| crystal | case | theory | result |
|---|---|---|---|
| the transition state of the gas-phase ligand exchange SiF4 + AlI3 → SiF3I + AlFI2 | singlet path | ωB97X-D3(BJ) | Si-F distance (breaking bond) 1.77 Å; MBO(Si–F) for the breaking bond 0.69; Al-I distance (breaking bond) 2.55 Å; MBO(Al–I) for the breaking bond 0.81; d(Si–I) of the forming bond 2.71 Å; Mayer bond order (MBO) of the Si–I bond being formed 0.68 |
| reactant complex (RC) for the ligand-exchange reaction InF3 + SiCl4 → InClF2 + SiCl3F in the gas phase | spin multiplicity 1 | ωB97X-D3(BJ) | separation of the silicon and fluorine atoms between which the reaction forms a bond 3.37 Å; Mayer bond order of the Si–F bond formed in the reaction 0.02 |